Bi₂CaO₆ (P3̄1m, no. 162)
functional: HSE06
calculated widest gap near the Fermi level: 2.638 eV
calculated gap between filled and empty levels: 2.638 eV

Ti2Ir9Ni (P4/mmm), neutral N interstitial, 48-atom cell, from the pure elements
functional: PBEsol
defect formation energy: 1.18 eV

Ta5S8 (C2/m), sheet, 1 layer
functional: r²SCAN-L
remark: doubtful: it includes the strain energy of another functional's geometry
energy of formation: -1.15 eV/atom

Rh2Pd3, (0001) film, about 11 Å thick ({111} on the underlying cubic axes), with Cu for the outermost Rh
functional: PBEsol+SOC
work function: 4.81 eV

FeCoHfSi2 (I-4m2), (100) surface, 5.6 Å film
functional: HSE06
work function: 4.67 eV

Li2CaBr4 (C2/m), (110) surface, 16.2 Å film
functional: LDA
ionization energy: 7.17 eV

NiInGe (F4̄3m, no. 216)
functional: PBEsol+DMFT
largest lasting moment of a d shell in the paramagnet: 0.032 μB
largest instantaneous moment of a d shell: 0.957 μB

TaNb2Si2Ge4 (P1)
functional: PET-OMAD-S (machine-learned potential)
transverse speed of sound in a polycrystal: 3.589 km/s
elastic Debye temperature: 475.4 K

InZn₃Ca₂ (0 1 0) surface (Cm, no. 8), film thickness 9.1 Å
functional: r2SCAN
surface energy: 0.97 J/m2

CuTa2O6 (P-1), (100) surface, 10.9 Å film
functional: HSEsol
remark: not the ground state
ionization energy: 7.38 eV

Cr₄Mo (1 0 0) surface (I4/m, no. 87), film thickness 9.7 Å
functional: r²SCAN+rVV10
surface energy: 3.80 J/m2

In₂Co (1 0 1) surface (I4/mcm, no. 140), film thickness 4.2 Å
functional: LDA
remark: doubtful: it includes the strain energy of another functional's geometry
surface energy: 1.08 J/m2

CdLiRbS₂ (C2/m, no. 12)
functional: PBEsol
energy of formation: -1.06 eV/atom

InAl5P4Sb2 (P3m1)
functional: r²SCAN+SOC
remark: doubtful: the average over energy may be far from the value at the Fermi level itself, and can even change the other way
density of states within about 0.4 eV of the Fermi level: 0.079 states/eV per atom

Au₅Ti₃ (1 1 0) surface (P4/mmm, no. 123), film thickness 12.0 Å
functional: PBEsol
density of states within about 0.2 eV of the Fermi level: 0.893 states/eV per atom
spin polarisation near the Fermi level: 3.28 %
largest spin moment on one atom: 0.725 μB

SnTiHfS₆, neutral Ti(Hf) defect in a sheet, 36 atoms/cell
functional: SG4
remark: doubtful
electron affinity: 5.80 eV

ZnCoIr₂ (I4̄m2, no. 119)
functional: r2SCAN
lattice constant a: 3.713 Å
lattice constant c: 7.504 Å
density: 16.33 g/cm³
mean distance to the nearest neighbour: 2.626 Å
shortest distance between two atoms: 2.626 Å

PtPd₃Nb₄Ge₄ (Pm, no. 6)
functional: r2SCAN
bulk modulus: 193 GPa

Ca3N2 (P-3m1), (11-20) surface, 9.6 Å film
functional: r2SCAN
electron affinity: 1.97 eV

Nb₂ScB₆ (101̄0) surface (P6/mmm, no. 191), film thickness 9.3 Å
functional: HSE06
density of states within about 0.2 eV of the Fermi level: 0.258 states/eV per atom

Mg6GeO8 (Fm-3m)
functional: r2SCAN
energy of formation: -2.77 eV/atom

TiNb₂Ge₂ (P4/mbm, no. 127)
functional: TPSS
remark: doubtful: it includes the strain energy of another functional's geometry
energy of formation: -0.62 eV/atom

AlAuTa₂ (P4/mmm, no. 123), Hg(Al) defect, 1 out of 8
functional: r²SCAN-L
remark: doubtful: it includes the strain energy of another functional's geometry
substitution energy: 2.11 eV

Ag2CdSnTe4 (I-42m), I substituting for Te, 1 in 16
functional: r2SCAN
remark: doubtful
substitution energy: -0.04 eV

In₉Mg₂Sr₃ (C2/m, no. 12), Ag(In) defect (8-fold site), 1 out of 18
functional: r2SCAN
lattice constant a: 15.30 Å
lattice constant b: 10.64 Å
lattice constant c: 4.906 Å
mean distance from the doped site to its 8 nearest neighbours: 2.975 Å
change in volume per atom: -1.858 %

GaNi₅Ir₂ (1 1 0) surface (Fmmm, no. 69), film thickness 8.3 Å
functional: HSE06
remark: doubtful: it includes the strain energy of another functional's geometry
surface energy: 1.94 J/m2

Pb₈S₂Te₅Se (P2/m, no. 10)
functional: PET-OMAD-S (machine-learned potential)
energy of formation: -0.42 eV/atom

TaTi₂Ge (1 1 0) surface (P4/mmm, no. 123), film thickness 7.0 Å
functional: r²SCAN+SOC
density of states within about 0.2 eV of the Fermi level: 0.917 states/eV per atom

Co₂Fe₃Mn (0 1 0) surface (Cmmm, no. 65), film thickness 11.9 Å
functional: r2SCAN
surface energy: 2.70 J/m2

La4YSe5 (I4/m), (001) surface, 6.0 Å film
functional: HSE12s
calculated band gap: 0.00 eV

cubic In₂Ge₂O₇, Ru(Ge) defect, 1 out of 8
functional: r2SCAN
lattice constant a: 9.772 Å
mean distance from the doped site to its 6 nearest neighbours: 1.966 Å
change in volume per atom: 1.046 %

TiBiSe2 (P-6m2)
functional: SevenNet-l3i5 (machine-learned potential)
bulk modulus: 59 GPa